{"compound": "bare Cu(111) surface", "system": "reaction HfCl4 → HfCl3* + Cl* at a full inhibitor layer of 1-hexene (bound by BuCHCH2 → C6H11* + ½ H2; 2.7 per nm²), 1.48 nm² surface unit cell", "method": "r2SCAN+rVV10", "remark": "not checked against measurements; the inhibitors move aside, over an unknown barrier; the top may be a constrained point on the way into the layer", "saddle-point energy relative to the isolated reactants [eV]": -0.82, "ΔETS, inhibited minus uninhibited surface, each at its best site [eV]": 0.29}
{"compound": "bare W(110) surface", "system": "reaction [C4H9S]* + TaCl5 → Cl* + [C4H9S]TaCl4 at a full inhibitor layer of butanethiol (bound by BuSH → C4H9S* + ½ H2; 6.1 per nm²), 1.48 nm² surface unit cell", "method": "r2SCAN+rVV10", "remark": "not checked against measurements; from a constrained structure, not a true saddle", "saddle-point energy relative to the isolated reactants [eV]": 2.74, "activation energy Ea referenced to the adsorbed state [eV]": 3.43}
{"compound": "OH-terminated amorphous HfO2 (6.7 OH nm⁻²)", "system": "reaction O-[C4H12NSi]* + Hf(OiPr)4 → O-Hf(OiPr)3* + [C4H12NSi]OiPr (Hf(OiPr)4 = tetraisopropoxohafnium) at a full inhibitor layer of bis(dimethylamino)dimethylsilane (bound by SiMe2(NMe2)2 + H* → SiC4H12N* + C2H7N; 1.7 per nm²), less one molecule per cell,, 1.19 nm² surface unit cell", "method": "rev-vdW-DF2//r2SCAN+rVV10", "remark": "not checked against measurements; one patch of a glass that a learned potential made", "saddle-point energy relative to the isolated reactants [eV]": -0.03, "reaction energy to the adsorbed products, relative to the separated reactants [eV]": -0.93, "energy of the separated products relative to the separated reactants [eV]": -0.09}
{"compound": "bare Ru(0001) surface", "system": "reaction HfCl4 → HfCl3* + Cl* at a full inhibitor layer of 1-hexene (bound by BuCHCH2 → C6H11* + ½ H2; 4.4 per nm²), less one molecule per cell,, 1.57 nm² surface unit cell", "method": "r2SCAN+rVV10", "remark": "not checked against measurements; the inhibitors move aside, over an unknown barrier; the top may be a constrained point on the way into the layer", "saddle-point energy relative to the isolated reactants [eV]": -0.27, "ΔETS, inhibited minus uninhibited surface, each at its best site [eV]": 2.55}